Task: estimate the DFT-LDA result for GaBNP [No. 26].
Answer: formation energy -0.44 eV per atom